{"formula": "Mo(cyclo[CCHCHCHCHCH]) adsorbed on Mo/Si-terminated tetragonal MoSi2(110)", "xc": "rev-vdW-DF2", "total net Bader charge summed over the adsorbate atoms [e]": -0.18, "adsorption-induced work function shift Δφ for a surface area of 1.25 nm² per adsorbate [eV]": -0.52, "harmonic ν_max of the adsorbate [cm⁻¹]": 3112}
{"formula": "amorphous oxide with a metal composition of In:Ga:Zn = 5:1:3", "case": "In atom (bonded to 6 O; 2.87 Å from the defect) at interstitial H (charge -1; as a hydroxyl; nearest metals Zn at 2.6 Å, In at 2.8 Å, In at 2.9 Å, In at 3.1 Å and In at 3.1 Å)", "xc": "r²SCAN", "remark": "not checked against measurements; a learned potential made the glass; metals trap two of the electrons, and in HSE06 such forms are almost never as stable as charge +1; includes a lasting rearrangement of the glass; without the cell's charged background, about 0.2 eV higher per unit of positive charge; with the core hole its sign may differ", "ΔEB(In 1s, initial state) with respect to the pristine-film In average [eV]": -0.50, "defect-induced initial-state shift in the In 1s binding energy of the same atom [eV]": -0.10}
{"formula": "trigonal tellurium", "case": "Ru_i defect", "xc": "r²SCAN+rVV10 with HSE06 band edges", "remark": "an unsure finite-size correction; a lower state may be missing; a charge may not be stable; this method missed its lab check on levels", "ZPL (h⁺ capture at q = 0) [eV]": 0.38, "Franck–Condon relaxation energy on hole trapping by the 0 charge state [eV]": 0.06, "PL band width W(300 K) for hole capture by the 0 state [eV]": 0.13}
{"formula": "rock-salt titanium mononitride", "sg": "Fm-3m", "case": "Ag_Ti defect", "xc": "PBEsol", "remark": "not checked against measurements", "principal value of the isotropic elastic dipole tensor, P (positive = expansive) [eV]": 11.1}
{"formula": "non-crystalline InGaZnO4 formed by cooling at 3 kelvin per picosecond", "case": "O atom (bonded to 1 In, 1 Ga and 1 Zn; to 2 In, 1 Ga and 1 Zn without the defect; 2.66 Å from the defect) at an O vacancy (charge 0; the missing O was bonded to 1 In, 1 Ga and 2 Zn; nearest metals Zn at 1.4 Å, Zn at 1.7 Å, In at 2.3 Å, Ga at 2.7 Å and Ga at 3.1 Å)", "xc": "HSE06 on r²SCAN geometries", "remark": "such values missed their lab check; a learned potential made the glass; includes a lasting rearrangement of the glass; the sign means little, as η is near 1", "¹⁷O quadrupole coupling constant (C_Q) [MHz]": -4.94}
{"formula": "a-WO3 surface (4.1 OH nm⁻²) representing the native oxide of tungsten", "case": "reaction [C4H12NSi]H* + MoCl5 → [C4H12NSi]MoCl4* + HCl at a full inhibitor layer of bis(dimethylamino)dimethylsilane (bound by SiMe2(NMe2)2 + 2 H* → SiC4H13N* + C2H7N; 2.0 per nm²), in-plane cell area 1.46 nm²", "xc": "r²SCAN+rVV10", "remark": "not checked against measurements; one patch of a glass that a learned potential made; other bonds change too; the reference layer relaxed to a lower form", "transition-state energy referenced to the reactants at infinite separation [eV]": -0.36, "ETS − EIS, with the adsorbed state as initial state (IS) [eV]": 0.32}
{"formula": "wz-ZnO with a cation-site Be concentration of 25%", "case": "stress-free, Zn36Be12O48 SQS supercell, one configuration, monodomain", "xc": "HSE06", "remark": "not checked against measurements", "e31 [C/m²]": -0.52, "e15 [C/m²]": -0.36, "e31,f [C/m²]": -0.81}
{"formula": "an isolated pair of neutral K atoms", "case": "lowest electronic state found, relative to the separate atoms", "xc": "scalar-relativistic CCSD(T)", "remark": "not checked against measurements", "interaction potential at an internuclear distance of 3 Å [eV]": -0.122, "interaction potential at an internuclear distance of 3.25 Å [eV]": -0.332}
{"formula": "SrGa2H2", "sg": "P-3m1", "case": "r2SCAN lattice parameters and atomic positions", "xc": "LAK", "remark": "its Fermi surface is small, so slight doping could change this greatly", "mean Fermi velocity vF [×10⁵ m/s]": 5.30}
{"formula": "bare Ru(0001)", "case": "tetrakis(dimethylamido)hafnium adsorbed on a full inhibitor layer of benzotriazole (bound by benzotriazole → C6H5N3*; 1.9 per nm²), less one molecule per cell,, 1.57 nm² cell", "xc": "r²SCAN+rVV10", "remark": "not checked against measurements", "ΔE_ads for the molecularly adsorbed state (negative = stable) [eV]": -2.61}
{"formula": "polar orthorhombic (Pca21) ZrO2 with Y on 6.25% of the cation sites and F on 3.12% of the anion sites", "case": "stress-free, one quasi-random Zr30Y2O62F2 cell, uniform polarization reversal through the tetragonal structure", "xc": "LDA", "remark": "not checked against measurements", "ferroelectric switching barrier [meV per formula unit]": 38.9, "energy of the polarization-reversed state with respect to the starting state, for a fixed dopant arrangement [meV per formula unit]": 10.3, "½ΔP on switching, c-axis component [μC cm⁻²]": 52.2}
{"formula": "polar orthorhombic (Pca21) ZrO2 with C on 6.25% of the cation sites", "case": "stress-free, one quasi-random Zr30C2O64 cell, single domain, axis 1 the long one and 3 along the polarization as counted from fluorite", "xc": "PBEsol", "remark": "not checked against measurements", "elastic stiffness coefficient c11 (Voigt notation) [GPa]": 327, "elastic stiffness coefficient c22 (Voigt notation) [GPa]": 340, "elastic stiffness coefficient c33 (Voigt notation) [GPa]": 352, "elastic stiffness coefficient c23 (Voigt notation) [GPa]": 121, "elastic stiffness coefficient c13 (Voigt notation) [GPa]": 110, "elastic stiffness coefficient c12 (Voigt notation) [GPa]": 125}